Simulation summary

compound, symmetry, method, K/μ, longitudinal elastic wave velocity (vl) [km s⁻¹], sound velocity vT (shear mode) [km s⁻¹], average sound velocity [km s⁻¹], θD [K], minimal lattice thermal conductivity (k_min) [W/(m·K)]
La6BO6N3, Cmcm, r2SCAN, 2.36, 5.74, 2.99, 3.34, 397, 1.0